With RPA@r2SCAN, we obtain for PtNiSi$_{4}$ (P4/mmm) an alloy formation enthalpy from the Fm$\bar{3}$m parent compounds NiSi$_{2}$ and PtSi$_{2}$ of 26.44 meV/atom.